Computed values

crystal & case & method & remark & result \\
\hline
amorphous SiO2 with 4.1 OH/nm² & reaction O-H* + Ru(tmm)(CO)3 → O-Ru(CO)3(tmm·H)* (Ru(tmm)(CO)3 = tricarbonyl(trimethylenemethane)ruthenium) at a full inhibitor layer of tris(dimethylamino)(methyl)silane (bound by SiMe(NMe2)3 + H* → SiC5H15N2* + C2H7N; 1.4 per nm²), less one molecule per cell,, 1.45 nm² cell & optB88-vdW//r2SCAN+rVV10 & not checked against measurements; one patch of a glass that a learned potential made; the slab has a lower form & transition-state level, with the zero of energy at the separated reactants 0.04 eV; activation energy from the adsorbed state 1.02 eV; inhibitor-induced shift in transition-state energy (inhibited minus uninhibited surface, each at its best site) 0.14 eV; ΔE_rxn (separated reactants → adsorbed products) -1.49 eV \\
amorphous Si3N4 with 4.3 NH2 and 4.3 NH per nm² & reaction Mo(CO)6 → Mo(CO)5* + CO at a full inhibitor layer of CF3COOH (bound by CF3COOH + NH2* → C2O2F3* + NH3; 3.4 per nm²), less one molecule per cell,, 1.16 nm² cell & HSE06-D3(BJ)//r2SCAN+rVV10 & not checked against measurements; its edge-sharing tetrahedra may be unusually reactive; one patch of a glass that a learned potential made; the slab has a lower form & transition-state level, with the zero of energy at the separated reactants 0.81 eV; activation energy from the adsorbed state 1.48 eV; inhibitor-induced shift in transition-state energy (inhibited minus uninhibited surface, each at its best site) 0.32 eV; ΔE_rxn (separated reactants → adsorbed products) 0.10 eV; ΔE_rxn (separated reactants → separated products) 0.22 eV \\